Simulation summary

clean β-Si3N4(10-10) surface, Zn atom (in C2H5Zn; bonded to C, and to 2 N of the surface) of reacted ZnEt2 (split into C2H5Zn (on N) and C2H5 (on Si)), coverage 0.76 per nm² by r2SCAN+rVV10 (remark: other products may be lower) -> length of the Zn–C bond 1.94 Å, shortest Zn–N bond length to the surface 1.97 Å, distance from Zn to the farthest surface N atom bonded to it 2.07 Å, Δz above the uppermost heavy atom of the adsorbate-free surface 1.4 Å
bare In0.5Ga0.5As(110), Cl atom (bonded to As of the surface) of reacted Cl2 (split into Cl (on In) and Cl (on As)), coverage 0.69 per nm² by PBEsol ΔSCF on r2SCAN+rVV10 geometries (remark: its lab check passed, but had no case like this; the alloy is an ordered stand-in; other products may be lower) -> Cl 2p3/2 binding energy (referenced to the vacuum level of the adsorbate-free surface, calibrated to one measured line) 203.47 eV
alpha-aluminum(III) oxide, nickel in an interstitial position, neutral by r2SCAN -> d(Ni–O) for the 3rd–4th nearest O atoms 2.23 Å, Ni–O bond-stretching force constant k (3rd–4th closest O atoms) 2.4 eV/Å², Ni–Al distance (3rd nearest Al atom) 2.27 Å, k_stretch(Ni–Al) for the 3rd nearest Al 5.2 eV/Å²
H interstitial in amorphous Al-Sn-Zn-O (Al:Sn:Zn = 1:2:4), mean over sites by DD-PBE0 + transition-state theory with r2SCAN prefactors (remark: a learned potential made the glass; not checked against measurements; in r2SCAN it would probably ionise first at some sites; leaves out hops that are too fast for the theory, which lowers the mean) -> log10 of the jump rate in Hz at 100 °C, lowest-barrier H hop between metal neighbours, charge state -1 2.3, log10 of the jump rate in Hz at 250 °C, lowest-barrier H hop between metal neighbours, charge state -1 5.4, log10 of the jump rate in Hz at 400 °C, lowest-barrier H hop between metal neighbours, charge state -1 7.1
SiCl4 adsorbate on the NiSi(111) slab with mixed Ni–Si termination and a pre-existing adlayer of 2.6 PF3 units per nm², 1.16 nm² cell by rev-vdW-DF2 -> adsorbate net charge from Bader charge analysis 0.01 e, work function shift upon adsorption -0.13 eV, wavenumber of the stiffest harmonic adsorbate mode 594 cm⁻¹
α-cristobalite SiO2(101) surface with 4.9 single silanol groups per nm², band of the O-H stretch of OH bonded to B (one mode per cell) at the reacting site before the step B-O-H* + HfCl4 → B-O-HfCl3* + HCl (earlier: BCl3 binds at O-H and loses Cl as HCl, then H2O replaces the grafted group's Cl with OH, releasing HCl (twice)), 1.6 nm² cell by rev-vdW-DF2 (remark: not checked against measurements) -> IR band intensity per simulation cell (electric field along the surface normal) 39 km/mol
tungsten diffusion along the Σ=13 (431)[-111] symmetric tilt boundary of body-centred cubic Mo by r2SCAN (remark: this method missed its lab check) -> energy of substitutional W relative to the lowest-energy W configuration there 0.00 eV, relative stability of the W_Mo–V_Mo pair (energy above the most stable W state there) 1.78 eV, ΔE of the W interstitial or interstitialcy vs. the most stable W configuration there 2.24 eV
amorphous InGaO_x (In/Ga = 1/5), O atom (bonded to 1 In and 2 Ga; 3.91 Å from the defect) at interstitial H (charge -1; as H on metal; nearest metals Ga at 1.5 Å, In at 2.3 Å, Ga at 2.3 Å, Ga at 3.5 Å and Ga at 3.5 Å) by LAK on r2SCAN geometries (remark: such values missed their lab check; a learned potential made the glass; usually not the lowest form at this charge; includes a lasting rearrangement of the glass; the sign means little, as η is near 1) -> ¹⁷O NMR quadrupolar coupling parameter C_Q 4.12 MHz
reaction NiCp(NO)* → Ni(cyclo[CCHCHCHCH])(NO)* + H* on Si-terminated NiSi2(111) precovered with 7.8 H per nm², 1.15 nm² cell by r2SCAN+rVV10//rev-vdW-DF2 (remark: the same calculation in rev-vdW-DF2 missed its lab check on clean surfaces' barriers; the layer rearranges into a higher form than its reference, and a lower one may exist; the surface itself rearranges) -> activation energy from the adsorbed reactant 1.67 eV
bare HfO2(-111) in the monoclinic phase, reaction InMe3 → InMe2* + Me* (dissociative adsorption), 1.31 nm² cell by r2SCAN+rVV10 (remark: charges from the smooth valence density) -> Bader net charge of the atoms supplied by the gas, with the products adsorbed 0.13 e
amorphous GaZnO_x (Ga/Zn = 5/1), O atom (bonded to 3 Ga; 2.82 Å from the defect) at interstitial H (charge -1; as a hydroxyl; nearest metals Ga at 2.3 Å, Ga at 2.5 Å, Ga at 2.6 Å, Zn at 2.7 Å and Ga at 2.9 Å) by r2SCAN (remark: not checked against measurements; a learned potential made the glass; metals trap two of the electrons; without the cell's charged background, about 0.2 eV higher per unit of positive charge; with the core hole its sign may differ) -> initial-state contribution to the O 1s binding energy shift from the average over O atoms in the defect-free film -0.12 eV, initial-state chemical shift of the O 1s XPS binding energy from the same atom's defect-free value -0.10 eV
reaction Ru(cymene)(tmm)* → Ru(CH2C(CH)CH2)(cymene)* + H* on Ru(0001) precovered with 3.8 NH per nm², 1.59 nm² cell, cymene: p-cymene, tmm: trimethylenemethane by harmonic transition-state theory on RPBE//rev-vdW-DF2 (remark: any barrier to entering the layer is left out; may be too fast, as any rise to the separated fragments isn't counted) -> log10(sr) at 300 °C, with sr the reactive sticking coefficient without blocking by the layer -22.9